compound	system	functional	remark	shortest Mn-Rh distance [Å]	Bader charge of the Mn solute [e]	expansion normal to the boundary, relative to the clean one [Å]	magnetic moment of the Mn solute [μB]
Mn at the Σ3 (112)[1-10] symmetric tilt grain boundary in fcc Rh	substituting for Rh, 2.83 solute atoms per nm²	r2SCAN	the solute's site lies off the boundary plane	2.65	0.91	0.00	3.66